MACE-MPA-0 (machine-learned potential) gives Y(Zr) in ZrO2 (zirconia) in #29 (1 in every 8 substituted) a substitution energy of 1.19 eV. DFT (LDA) predicts that Pb substituting for Sn (site 2 of 2) in CuSn2Sb3 in Cc (1 in 12) (remark: doubtful: it includes the strain energy of another functional's geometry) has a substitution energy of 0.36 eV.